compound, space group, method, enthalpy of formation [eV/atom]
As3BiO6, "R-3m, rhombohedral", HSE, -1.19